PBEsol on HSE06 geometries run on cubic Y2O3, (V_O–V_O) defect complex, charge +1, spin 1/2, about C2 symmetry, nucleus: Y with 5 O at 2.22 to 2.32 Å, 4.19 Å from the atom with the most spin, mean of 2 alike (remark: hardly checked against measurements for such a metal; the orbital term is left out, and may be large; the isotropic part lacks core polarization) finished: isotropic ⁸⁹Y hyperfine coupling a = -37.0 MHz, axial ⁸⁹Y hyperfine coupling b (A∥ = a + 2b) = -2.10 MHz